DFT-PBEsol predicts that CaCdC4N4S4 [C2] (remark: doubtful: the cell and its end members may not have kept one structure) has a ΔE_mix vs. C2/c CaC2N2S2 and C2/c CdC2N2S2 of 4.312 meV per atom.